Calculated properties

Task: estimate the DD-r²SCAN + one-dimensional multiphonon theory with HSE06 coupling result for a substitutional tantalum impurity at the hafnium site in orthorhombic HfO2 (Pca21) (M_tot = 0 μ_B at q = +1, M_tot = 1 μ_B at q = 0) (remark: other routes probably dominate; near or past the s-wave limit, so it only shows fast capture; such values missed their lab check badly, and real capture can be far faster).
Answer: σ_n(T = 300 K) for direct multiphonon capture of an electron at a defect of charge +1 3.4e-16 cm²